{"compound": "ordered Ge1.5Si1.5N4", "space_group": "R-3m", "method": "PET-OMat-S (machine-learned potential)", "lowest optical phonon at the zone centre (negative if imaginary) [cm⁻¹]": 144.0}
{"compound": "Li4SiO4 (tetralithium orthosilicate)", "space_group": "Cmcm", "method": "rigid-ion Morse (force field)", "lowest optical phonon at the zone centre (negative if imaginary) [cm⁻¹]": 91.71}
{"compound": "V2WNb intermetallic", "space_group": "Fm-3m", "method": "PBEsol", "lowest optical phonon at the zone centre (negative if imaginary) [cm⁻¹]": 180.9}
{"compound": "wurtzite GaN", "space_group": "P63mc", "system": "+4.5% shear strain between [1-100] and [0001]", "method": "PET-OMat-S (machine-learned potential)", "lowest optical phonon at the zone centre (negative if imaginary) [cm⁻¹]": 137.9}
{"compound": "rutile stannic oxide", "system": "uniaxial [001] strain of -1.5%", "method": "PBE", "lowest optical phonon at the zone centre (negative if imaginary) [cm⁻¹]": 106.9}
{"compound": "CaSnNP", "space_group": "R3m", "method": "PET-OMAD-S (machine-learned potential)", "lowest optical phonon at the zone centre (negative if imaginary) [cm⁻¹]": 98.55}
{"compound": "BaCaTi2O6", "space_group": "I-42m", "system": "on the lattice of SrCaTi2O6", "method": "PBEsol", "lowest optical phonon at the zone centre (negative if imaginary) [cm⁻¹]": -61.34}
{"compound": "tantalum niobium nitride Ta2NbN3", "space_group": "R32", "method": "SevenNet-l3i5 (machine-learned potential)", "lowest optical phonon at the zone centre (negative if imaginary) [cm⁻¹]": 152.3}
{"compound": "AsCeCrS", "space_group": "P4/nmm", "method": "PET-OMat-S (machine-learned potential)", "lowest optical phonon at the zone centre (negative if imaginary) [cm⁻¹]": 63.55}
{"compound": "Ga3AlN3Sb", "space_group": "Pmm2", "method": "PET-MAD-S 1.6 (machine-learned potential)", "remark": "doubtful: it relaxed to a cell whose proportions differ from the given one's by over 8%", "lowest optical phonon at the zone centre (negative if imaginary) [cm⁻¹]": 46.66}
{"compound": "Al2O3 (aluminum oxide)", "space_group": "P3121", "method": "PBEsol", "lowest optical phonon at the zone centre (negative if imaginary) [cm⁻¹]": 105.5, "mean electronic relative permittivity": 2.790, "long-wavelength refractive index (mean over directions)": 1.670, "birefringence (extraordinary less ordinary index)": 0.006, "observed": "Al2O3 (corundum, R-3c): refractive index 1.76 (average value); Al2O3 (phase not stated): electronic permittivity 3.1 (square of refractive index); Al2O3 (sapphire, R-3c): size of the birefringence 0.008 (single crystal, at 1053 nm)"}
{"compound": "magnesium lead tin sulfide Mg2PbSnS4", "space_group": "Cmmm", "method": "PET-OMAD-S (machine-learned potential)", "lowest optical phonon at the zone centre (negative if imaginary) [cm⁻¹]": 11.48}
{"compound": "SiC (silicon carbide)", "space_group": "R-3m", "method": "GFN1-xTB (tight binding)", "lowest optical phonon at the zone centre (negative if imaginary) [cm⁻¹]": 202.2}
{"compound": "W3VGeSi7", "space_group": "Imm2", "method": "SevenNet-0 (machine-learned potential)", "lowest optical phonon at the zone centre (negative if imaginary) [cm⁻¹]": 75.15}
{"compound": "In2GaAlS6", "space_group": "P-6m2", "method": "SevenNet-0 (machine-learned potential)", "lowest optical phonon at the zone centre (negative if imaginary) [cm⁻¹]": -66.16}
{"compound": "ThTe3", "system": "sheet", "method": "PBEsol", "lowest optical phonon at the zone centre (negative if imaginary) [cm⁻¹]": 12.73}
{"compound": "In2GaAs3", "space_group": "Imm2", "system": "on the lattice of In2GaSb3", "method": "r2SCAN", "lowest optical phonon at the zone centre (negative if imaginary) [cm⁻¹]": 60.20}
{"compound": "scandium gallium nitride Sc2GaN3", "space_group": "Immm", "method": "PBEsol", "lowest optical phonon at the zone centre (negative if imaginary) [cm⁻¹]": 95.44}
{"compound": "ordered Ca0.5Sr0.5O2", "space_group": "I422", "method": "vdW-DF2", "lowest optical phonon at the zone centre (negative if imaginary) [cm⁻¹]": 170.6}
{"compound": "NiTa2", "space_group": "Fm-3m", "method": "PBEsol", "lowest optical phonon at the zone centre (negative if imaginary) [cm⁻¹]": 160.2}
{"compound": "rutile titania", "method": "PBEsol", "remark": "doubtful", "lowest optical phonon at the zone centre (negative if imaginary) [cm⁻¹]": 66.23}
{"compound": "TiFeI6", "space_group": "R3", "method": "rVV10", "lowest optical phonon at the zone centre (negative if imaginary) [cm⁻¹]": -134.5}
{"compound": "ordered Zr0.25Ti0.75Si", "space_group": "Cmc21", "method": "MACE-MPA-0 (machine-learned potential)", "lowest optical phonon at the zone centre (negative if imaginary) [cm⁻¹]": 119.7}
{"compound": "monoclinic AlNbO4", "space_group": "C2/m", "system": "-4.5% biaxial strain in the (001) plane", "method": "PBE", "lowest optical phonon at the zone centre (negative if imaginary) [cm⁻¹]": 132.2}